Simulation summary

When a Ga atom (with a share of the trapped electrons; neighbours O at 1.88, 1.93 and 1.96 Å; nearest metal Zn at 2.66 Å; 1.68 Å from the defect) at an O vacancy (charge 0; the missing O was bonded to 1 Ga and 2 Zn; nearest metals Zn at 1.5 Å, Ga at 1.7 Å, Zn at 1.9 Å, Zn at 3.2 Å and Zn at 3.5 Å) in melt-quenched amorphous InGaZnO4 (quench rate 3 K/ps) is calculated with HSE06 ΔSCF on r2SCAN geometries (remark: not checked against measurements; a learned potential made the glass), the Ga 2p core-level binding energy shift relative to the Ga average in the defect-free film is -0.71 eV.